{"compound": "Mo26Si", "space_group": "Im-3m", "system": "nonmagnetic calculation", "method": "DFT-r2SCAN", "mean atomic volume [Å³/atom]": 15.5}
{"compound": "Hf2CdB3", "space_group": "P-3m1", "method": "DFT-r2SCAN", "mean atomic volume [Å³/atom]": 12.8}